{"compound": "a-Si₃N₄ slab terminated by NH₂ (4.3 nm⁻²) and NH (4.3 nm⁻²)", "system": "TiBr4 adsorbed, 1.16 nm² cell", "method": "optB88-vdW//r²SCAN+rVV10", "remark": "not checked against measurements; includes a surface proton's move; one patch of a glass that a learned potential made; the slab has a lower form", "molecular adsorption energy (negative if bound) [eV]": -1.75}
{"compound": "amorphous SiO2 with 4.1 OH per nm²", "system": "MoO2Br2 adsorbed on a full inhibitor layer of acetic acid (bound by AcOH + OH* → C2H3O2* + H2O; 3.4 per nm²), less one molecule per cell,, 1.45 nm² cell", "method": "HSE06-D3(BJ)//r²SCAN+rVV10", "remark": "not checked against measurements; one patch of a glass that a learned potential made; the slab has a lower form", "molecular adsorption energy (negative if bound) [eV]": -0.91}
{"compound": "bare Ru(0001)", "system": "tetrakis(ethylmethylamido)hafnium adsorbed on a full inhibitor layer of (dimethylamino)trimethylsilane (bound by SiMe3(NMe2) → SiC5H14N* + ½ H2; 1.9 per nm²), 1.57 nm² cell", "method": "r²SCAN+rVV10", "remark": "not checked against measurements", "molecular adsorption energy (negative if bound) [eV]": -0.71}
{"compound": "clean tungsten (110) surface", "system": "ethanol adsorbed, 1.13 nm² cell", "method": "rev-vdW-DF2//r²SCAN+rVV10", "remark": "this method missed its lab check on desorption", "molecular adsorption energy (negative if bound) [eV]": -0.96}